Computed values

| Compound | Space group | Theory | Result |
|---|---|---|---|
| TiNb2TaC4 | Pmm2 | DFT-r2SCAN | mean density of states in a window of roughly ±0.2 eV centred on E_F 0.331 states/eV per atom |
| Na2TiCrTe4 | P2/m | optB88-vdW | spin polarization around the Fermi energy 98.52 %; maximum local spin moment 3.280 μB |